First-principles data

formula; case; theory; remark; mean energy of the minority-spin Ce f level in the conduction band (above the valence band edge) [eV]; bottom of the minority-spin Ce f level in the conduction band (above the valence band edge) [eV]; top of the minority-spin Ce f level in the conduction band (above the valence band edge) [eV]; filling of the minority-spin Ce f level in the conduction band [%]; share on Ce of the minority-spin Ce f level in the conduction band [%]
ZnO (space group P6_3mc) doped with 8.8×10²⁰ cm⁻³ of Ce replacing 2.08% of the Zn atoms; neutral dopants in periodic images, cell of undoped host at r2SCAN, Cs, no SOC; TASK on r2SCAN geometries; "not checked against measurements; another form is close in energy, and other methods may prefer it; the relaxation didn't fully converge"; 4.79; 4.36; 5.46; 0.0; 82